Simulation summary

TiMoGe2 [P4mm, no. 99] / r2SCAN meta-GGA / elastic-constant Debye temperature T_D 449.0 K
wurtzite GaN [P63mc, no. 186], under biaxial strain of -3% in the (0001) plane / DFT (PBEsol) / elastic-constant Debye temperature T_D 616.2 K [measured: unstrained GaN (P63mc): Debye temperature = 600 K (298 K)]
wurtzite BN, P = 5 GPa / DFT (PBEsol) / elastic-constant Debye temperature T_D 1922 K [measured: BN (wurtzite, P63mc) at ambient pressure: Debye temperature = 1400 K (300 K)]
B2 AlRu / DFT (PBEsol) / elastic-constant Debye temperature T_D 531.2 K